{"formula": "rhombohedral Ta2W5(0001) surface", "sg": "R-3m, No. 166", "case": "19.3 Å film", "xc": "EAM (force field)", "surface energy [J/m²]": 3.10}
{"formula": "monoclinic Ga2Al3AsSb4(010) surface", "sg": "Cm, No. 8", "case": "4.3 Å film", "xc": "sX-LDA", "remark": "doubtful: it includes the strain energy of another functional's geometry", "surface energy [J/m²]": 0.59}
{"formula": "cubic LiBa2RuO6(110) surface", "sg": "Fm-3m, No. 225", "case": "5.6 Å film", "xc": "SevenNet-0 (machine-learned potential)", "surface energy [J/m²]": 0.53}
{"formula": "L10 AuCu", "sg": "P4/mmm", "case": "(101) surface, 19.9 Å film", "xc": "WC", "remark": "doubtful: it includes the strain energy of another functional's geometry", "surface energy [J/m²]": 1.41}
{"formula": "tetragonal LaRu2GeP(100) surface", "sg": "I4mm, No. 107", "case": "6.2 Å film", "xc": "PET-OMat-S (machine-learned potential)", "surface energy [J/m²]": 1.64}
{"formula": "Cd3Se2Te", "sg": "Imm2", "case": "(010) surface, 13.2 Å film", "xc": "PET-OMat-S (machine-learned potential)", "surface energy [J/m²]": 0.27}
{"formula": "CdGeN2", "sg": "Pna21", "case": "(010) surface, 3.4 Å film", "xc": "DFT (PBEsol)", "surface energy [J/m²]": 1.38}
{"formula": "monoclinic Ag3Al7(110) surface", "sg": "C2/m, No. 12", "case": "5.8 Å film", "xc": "vdW-DF-C09", "remark": "doubtful: it includes the strain energy of another functional's geometry", "surface energy [J/m²]": 1.18}
{"formula": "monoclinic VNiGe(001) surface", "sg": "P21/m, No. 11", "case": "13.4 Å film", "xc": "DFT (PBEsol)", "surface energy [J/m²]": 2.64}
{"formula": "PdGa3Sn", "sg": "P21/m", "case": "(010) surface, 7.8 Å film", "xc": "r2SCAN+SOC", "remark": "doubtful: it includes the strain energy of another functional's geometry", "surface energy [J/m²]": 0.69}
{"formula": "orthorhombic TiPt5(100) surface", "sg": "Cmmm, No. 65", "case": "3.9 Å film", "xc": "TM", "remark": "doubtful: it includes the strain energy of another functional's geometry", "surface energy [J/m²]": 2.62}
{"formula": "monoclinic Sc5ZrP6(010) surface", "sg": "C2/m, No. 12", "case": "16.7 Å film", "xc": "PET-OMat-S (machine-learned potential)", "surface energy [J/m²]": 1.48}